DFT results

ordered SnS₀.₅Se₀.₅ [R3̄m] (R3̄m ordering, 38% unlike pairs) was studied in LAK (remark: doubtful: it includes the strain energy of another functional's geometry), where its energy relative to the R3̄m ordering with 12% unlike pairs equals 0.286 meV/atom.